{"formula": "La3MgBi5", "sg": "P63/mcm", "xc": "r²SCAN+rVV10", "ε1 at 633 nm": 7.1, "ε2 at 633 nm": 19}
{"formula": "YSc2In", "sg": "P4/mmm", "xc": "r2SCAN meta-GGA", "ε1 at 633 nm": -7.2, "ε2 at 633 nm": 15}